HSE06 hybrid DFT predicts that CaTiF6 (calcium hexafluorotitanate) (space group Fm-3m) (biaxially strained by -1% in the (001) plane) has a calculated band gap of 7.10 eV.